Simulation summary

r²SCAN predicts that Li3Mg22TiGe13 (R3) has a net moment of 0.00 μB/atom.
r²SCAN+rVV10 gives Nb4HSe8 (P63/mmc) a net moment of 0.00 μB/atom.